formula  symmetry  case  theory  result
Sc4Sb3Se  #65  neutral antimony antisite on the scandium site (next to 4 Sb and 2 Se), 32-atom cell, chemical potentials of the pure elements  SevenNet-l3i5 (machine-learned potential)  ΔEf 2.8 eV
Al4ZrSiO10  #38  -  rigid-ion Morse (force field)  atomic volume 10 Å³/atom